Crystal & Symmetry & Case & Functional & Remark & Result & lab value \\
\hline
Pt$_{2}$Zr & No. 139 & - & PET-OMat-S (machine-learned potential) & without LO-TO splitting & highest zone-center phonon 162 cm⁻¹ & - \\
Ga3PAsSb & Cm & - & HSE & - & calculated band gap 1.2 eV & - \\
Al$_{2}$SrTe$_{4}$ & No. 97 & biaxially strained by -0.75% in the (001) plane & r²SCAN-L & - & volume 33 Å³ per atom & - \\
NaTi2BiO6 & R3 & - & HSE & - & calculated band gap 4.1 eV & Na0.5Bi0.5TiO3 (alloy, R3c): optical gap 3.03 eV (ceramic, direct-gap Tauc plot, UV-visible Tauc plot) \\
CaNaCsH$_{4}$ & No. 107 & - & GGA-PBEsol & - & lowest optical phonon at the zone centre (negative if imaginary) -214.6 cm⁻¹; mean electronic relative permittivity 3.438; long-wavelength refractive index (mean over directions) 1.854; birefringence (extraordinary less ordinary index) -0.010 & - \\
ordered Mg$_{0.5}$Cd$_{0.5}$O & No. 122 & - & r²SCAN & without LO-TO splitting & highest zone-center phonon 550 cm⁻¹ & - \\
TiZrSn2As2 & P4mm & - & PET-MAD-S 1.6 (machine-learned potential) & - & volume 21 Å³ per atom & - \\
CrPt5 & P-62m & - & r²SCAN & not the ground state & lowest optical phonon at the zone centre (negative if imaginary) 49.62 cm⁻¹ & - \\
ordered PtTeSe$_{0.5}$S$_{0.5}$ & No. 6 & - & r²SCAN+SOC & - & density of states within about 0.2 eV of the Fermi level 0.245 states/eV per atom & - \\
Au2Ga2SSe3 & C2 & - & r²SCAN & doubtful: this method may have relaxed the cell to another structure than the given one & calculated band gap 1.8 eV & - \\
delta′-NbN & - & [0001] axis strained by +1.6%, remaining dimensions unchanged & DFT-LDA & without LO-TO splitting & highest zone-center phonon 655 cm⁻¹ & - \\
CuNbSe$_{2}$ & No. 186 & - & HISS & doubtful & calculated band gap 0.4 eV & - \\
AgNS$_{3}$ & No. 160 & - & PET-OMat-S (machine-learned potential) & - & volume 19 Å³ per atom & - \\
Al$_{3}$P$_{2}$As & No. 119 & - & GGA-PBEsol & - & lowest optical phonon at the zone centre (negative if imaginary) 101.4 cm⁻¹; mean electronic relative permittivity 8.714; mean lattice thermal conductivity at 300 K 42.60 W/(m K); lattice thermal conductivity across the c axis at 300 K 48.04 W/(m K); mean lattice thermal conductivity at 300 K with a single isotope of each element 42.60 W/(m K); long-wavelength refractive index (mean over directions) 2.952 & - \\
PbSr$_{2}$S$_{4}$ & No. 11 & - & PET-MAD-S 1.6 (machine-learned potential) & - & lowest optical phonon at the zone centre (negative if imaginary) -82.14 cm⁻¹ & - \\
ordered Sn$_{0.5}$Ge$_{0.5}$Se$_{0.5}$Te$_{0.5}$ & No. 99 & - & DFT-LDA & without LO-TO splitting & highest zone-center phonon 170 cm⁻¹ & - \\
ordered AuAlS$_{1.5}$Se$_{0.5}$ & No. 5 & - & MACE-MPA-0+D3(BJ) (machine-learned potential) & without LO-TO splitting & highest zone-center phonon 416 cm⁻¹ & - \\
PdNb$_{6}$Ta & No. 139 & - & HSE & without LO-TO splitting & highest zone-center phonon 244 cm⁻¹ & - \\
stannite Cu2CdSiTe4 & I-42m & +3% biaxial strain in the (110) plane & HSE & - & volume 29 Å³ per atom & - \\
MgSiSb$_{2}$ & No. 122 & - & AM05 & - & formation energy 0.0 eV per atom & - \\
SrMgCu2Cd2 & P-3m1 & - & HSE & - & volume 23 Å³ per atom & - \\
Ga$_{2}$CoNi & No. 123 & - & PET-OMat-S (machine-learned potential) & - & lowest optical phonon at the zone centre (negative if imaginary) 132.3 cm⁻¹ & - \\
TaGaCaO$_{5}$ & No. 15 & - & HLE16 & - & mean electronic relative permittivity 3.804; long-wavelength refractive index (mean over directions) 1.950 & - \\
ReNbSSe$_{3}$ & No. 156 & - & HSE06+D3(BJ) & - & formation energy -0.7 eV per atom & - \\